Calculated properties

Task: estimate the GGA-PBEsol result for AgC2N3 [Cmcm] (+2% uniaxial strain along [001]).
Answer: m_e* 0.39 m₀

Q: What does TASK give for F6 Ga1 Tl1 [#148] (biaxially strained by +3% in the (0001) plane)?
A: The m_e* is 0.65 m₀.

Task: estimate the HSE result for Y2C3N6 [C2/m].
Answer: m_e* 0.79 m₀

Task: estimate the r²SCAN result for O7 Pb2 Sr3 [#63].
Answer: m_e* 0.55 m₀

Q: What does DFT-LDA give for Ca2 F2 O1 [#164]?
A: The m_e* is 0.98 m₀.

Task: estimate the HSE result for Pb2 Sn1 Sr1 Te4 [#123].
Answer: m_e* 0.14 m₀

Q: What does DFT-LDA give for C7H6N2 [#4]?
A: The m_e* is 3.07 m₀.

Task: estimate the GGA-PBEsol result for Ag1 K1 P1 Rb1 [#11].
Answer: m_e* 0.33 m₀

Q: What does r²SCAN give for Sr3Ga3Ge2TaO14 [P321] (+1% biaxial strain in the (0001) plane)?
A: The m_e* is 0.44 m₀.

Q: What does rVV10 give for C4H5BrClN3 [#2] (biaxially strained by +1.5% in the (001) plane) (remark: doubtful)?
A: The m_e* is 3.76 m₀.

Q: What does HSEsol give for LiFeBr2I2 [C2] (-0.75% biaxial strain in the (001) plane)?
A: The m_e* is 7.58 m₀.

Task: estimate the DFT-LDA result for H5NCl2 [Imm2] (+5.4% shear strain between [010] and [001]).
Answer: m_e* 0.44 m₀

Task: estimate the GGA-PBEsol result for orthorhombic AgCNS [#58] (biaxially strained by +1% in the (001) plane).
Answer: m_e* 0.65 m₀

Task: estimate the DFT-LDA result for monoclinic ScOF.
Answer: m_e* 2.44 m₀

Q: What does rVV10 give for C6H6N2O2Te [#2] (under 2 GPa) (remark: doubtful)?
A: The m_e* is 2.43 m₀.

Q: What does GGA-PBEsol give for BaSrSc4O8 [P1]?
A: The m_e* is 0.53 m₀.

Task: estimate the GGA-PBEsol result for Bi3SbO2S4 [Cm].
Answer: m_e* 0.25 m₀

Task: estimate the LMBJ result for Ba2YAgO4 [P4/mmm].
Answer: m_e* 1.29 m₀

Q: What does GGA-PBEsol give for H1 K1 O3 Te1 [#2]?
A: The m_e* is 0.99 m₀.

Task: estimate the mTASK result for C14H4Te12 [#4].
Answer: m_e* 2.86 m₀

Task: estimate the HLE16 result for Ca2 Cl2 Te1 [#164].
Answer: m_e* 0.92 m₀

Q: What does DFT-LDA give for Ag2 C1 O3 [#11] (-1% axial strain in the [001] direction)?
A: The m_e* is 0.77 m₀.

Q: What does r²SCAN give for CO2 [Pnma] (at 2 GPa)?
A: The m_e* is 0.79 m₀.

Q: What does TM give for ordered Mg0.125Cd0.75Zn0.125S [#111]?
A: The m_e* is 0.16 m₀.